Simulation summary

Compound, System, Theory, Remark, "Energy difference from the wurtzite film, E − E_film(wurtzite) [meV per formula unit]"
"layered hexagonal AlN doped with 8.33 cat% In, held flat", "+3% biaxial strain relative to the wurtzite phase's (0001) plane, one Al44In4N48 SQS cell", r²SCAN+rVV10, not checked against measurements, 258.9
"layered hexagonal ZnO doped with 66.7 cat% Mg, held flat", "+2% biaxial strain relative to the wurtzite phase's (0001) plane, one Mg32Zn16O48 SQS cell", r²SCAN+rVV10, not checked against measurements, 29.7
"layered hexagonal GaN doped with 8.33 cat% La, held flat", "+1% biaxial strain relative to the wurtzite phase's (0001) plane, one Ga44La4N48 SQS cell", HSE06 on r²SCAN+rVV10 geometries, not checked against measurements, 468.3
"layered hexagonal AlN doped with 16.7 cat% Gd, held flat", "0% biaxial strain relative to the wurtzite phase's (0001) plane, one Al40Gd8N48 SQS cell", r2SCAN, not checked against measurements, 430.1